{"compound": "Hf4CN", "space_group": "Cmmm", "system": "(100) surface, 3.8 Å film", "method": "GGA-PBE", "mean nearest-neighbor separation [angstrom]": 2.204, "geometric slab thickness excluding atomic radii [angstrom]": 2.816, "minimum distance between any two atoms [angstrom]": 2.171}
{"compound": "(010)-oriented Li2SbNbO6 surface", "space_group": "Amm2", "system": "10.0-Å-thick slab", "method": "GGA-PBEsol", "mean nearest-neighbor separation [angstrom]": 1.892, "geometric slab thickness excluding atomic radii [angstrom]": 9.208, "minimum distance between any two atoms [angstrom]": 1.757}